vdW-DF-cx run on TiCoCu (space group I4mm) finished: calculated band gap = 0.0 eV
HSE06+D3 run on C₄H₈N₃O₄P (space group P1), at a pressure of 1.5 GPa finished: calculated band gap = 4.6 eV
SCAN run on V₉Nb₂ (space group C2/m) finished: calculated band gap = 0.0 eV
DFT (r2SCAN) run on TlCaSbCl₆ (space group P312) finished: calculated band gap = 3.4 eV
vdW-DF2 run on ReW₃S₇Te (space group P3m1) finished: calculated band gap = 0.0 eV
hybrid DFT (HSE06) run on CsKCu₂C₄ (space group P4/mmm) finished: calculated band gap = 3.1 eV
hybrid DFT (HSE06) run on Hf₄MoN₃ (space group P6₃/mmc) finished: calculated band gap = 0.0 eV
hybrid DFT (HSE06) run on Pt₃Ag₂Cu₂ (space group C2/m), using the Co₃Ag₂Cu₂ cell parameters finished: calculated band gap = 0.0 eV
PBEsol+SOC run on MoNi₇ (space group Fm3̄m) finished: calculated band gap = 0.0 eV
hybrid DFT (HSE06) run on Ba₃RuSb₂O₆ (space group P3̄m1) finished: calculated band gap = 0.0 eV
DFT (r2SCAN) run on Hf₂ZrVMn₂Si₄ (space group Cm) finished: calculated band gap = 0.0 eV
DFT-PBEsol run on Pb₂CdSn₂S₅ (space group R3̄m), +1% equibiaxial strain in (0001) (remark: doubtful: the gap is so narrow that the bands may be crossed or inverted) finished: calculated band gap = 0.1 eV